Calculated properties

Compound	Symmetry	Case	Theory	Remark	Result
La26As13Te11Br2	P1	near configuration	HSE	doubtful: it includes the strain energy of another functional's geometry	pair binding energy (negative = bound) 0.052 eV
Ti4AgZn	P4/mmm	-	SevenNet-l3i5 (machine-learned potential)	-	isotropic shear modulus μ (Hill approximation) 21.65 GPa; modulus of elasticity (Hill average) 61.06 GPa; C11 139.5 GPa; C12 100.7 GPa; C13 112.8 GPa; C33 111.4 GPa